Within r²SCAN, LuFe2GeC (space group Cmcm) is found to have a shear modulus of 76 GPa and a Young's modulus of 194 GPa. Within r2SCAN+rVV10, BiSnF5 (space group Pc) is found to have a formation energy of -2.5 eV per atom. Within r2SCAN+rVV10, MoV$_2$O$_8$ (space group Pmn2$_1$, no. 31) (spin-restricted) is found to have a formation energy of -2.3 eV per atom. Nb$_2$TiO$_4$ (space group Amm2, no. 38) was studied in r2SCAN+U, where its net magnetic moment equals 0.0 μB per atom. Within r²SCAN, Co$_7$Sm$_5$BH$_9$ (space group P4/nmm, no. 129) is found to have a volume of 12 Å³ per atom. CrMnOF$_2$ (space group P$\bar{1}$, no. 2) was studied in r2SCAN+U, where its volume equals 13 Å³ per atom. TiCaC (space group P$\bar{3}$, no. 147) was studied in r²SCAN (remark: the magnetic order is undecided), where its largest atomic moment equals 0.06 μB, its magnetisation equals 0.01 T and its size of the spin polarisation at Fermi level equals 8 %. NaReSiO6 (space group P-1) was studied in r²SCAN, where its density equals 3.98 g/cm³, its energy above competing phases equals 36 meV/atom and its cohesive energy equals 5.66 eV/atom. Within r2SCAN+U, HfNi$_2$BaO$_6$ (space group C2, no. 5) is found to have a density of 6.06 g/cm³ and an energy above competing phases of 142 meV/atom. MoV$_2$O$_4$ (space group P4$_1$22, no. 91) was studied in r2SCAN+U, where its lead of the best altermagnetic order over the best other equals -12.5 meV per magnetic atom. W$_4$HfC$_5$ (space group R$\bar{3}$m, no. 166) was studied in r²SCAN, where its formation energy equals -0.1 eV per atom. Ti$_3$LaO$_6$ (space group Cm, no. 8) was studied in r2SCAN+U, where its volume equals 12 Å³ per atom.